Computed values

At the r2SCAN level, a neutral Y-on-Zn antisite in Y3ZnGa2 in P-3m1 (36-atom cell, from the pure elements) shows a defect formation energy of 1.63 eV.

According to MACE-MPA-0 (machine-learned potential), a neutral Y vacancy in NaYP2S6 in P-1 (40-atom cell, from the pure elements) has a defect formation energy of 7.50 eV.

At the HSE06 level, a neutral Rh monovacancy in Ca-Rh-Al compound Ca₂RhAl₃ in R3̄m (24-atom cell, from the pure elements) (remark: doubtful: it includes the strain energy of another functional's geometry) shows a defect formation energy of 2.70 eV.

At the r2SCAN level, a neutral O monovacancy (site 5 of 10) in magnesium zirconium titanium oxide MgZrTiO₅ in Cm (48-atom cell, from the pure elements) shows a defect formation energy of 5.82 eV.

At the r2SCAN level, neutral interstitial Pt in strontium ruthenium platinum germanide Sr₂RuPt₃Ge₄ in P4̄m2 (30-atom cell, from the pure elements) shows a defect formation energy of 1.56 eV.

According to rMS-RPBEl, a neutral Ca vacancy in CaTi2Ir3 in P4/mmm (54-atom cell, from the pure elements) (remark: doubtful: it includes the strain energy of another functional's geometry) has a defect formation energy of 1.77 eV.

At the r²SCAN+D3(BJ)-ATM+SOC level, a neutral Y monovacancy in Y-Sc-In-Al compound YScInAl in F4̄3m (32-atom cell, from the pure elements) (remark: doubtful: it includes the strain energy of another functional's geometry) shows a defect formation energy of 1.19 eV.

At the optB86b-vdW level, a neutral Mo-on-Ta antisite (next to 6 Se) in MoTaSe₃Te in Pmm2 (24-atom cell, from the pure elements) (remark: doubtful: it includes the strain energy of another functional's geometry) shows a defect formation energy of 0.47 eV.

At the AM05 level, a neutral Au-on-Ca antisite in Ca-La-Au-Sn compound CaLaAuSn in F4̄3m (32-atom cell, from the pure elements) (remark: doubtful: it includes the strain energy of another functional's geometry) shows a defect formation energy of 1.50 eV.

At the BEEF-vdW level, a neutral Ga-on-Sb antisite (site 4 of 4) in Ga5AlAs2Sb4 in Pmm2 (24-atom cell, from the pure elements) (remark: doubtful: it includes the strain energy of another functional's geometry) shows a defect formation energy of 0.98 eV.

At the r²SCAN+D3(BJ) level, a neutral Cs-on-Rb antisite (site 2 of 2) in ordered Cs₀.₂Rb₀.₈F in C2/m (30-atom cell, from the pure elements) shows a defect formation energy of 0.08 eV.

At the PET-OMat-S (machine-learned potential) level, neutral interstitial N in Al₄Ti₈C₃N in P2/m (32-atom cell, from the pure elements) shows a defect formation energy of -1.10 eV.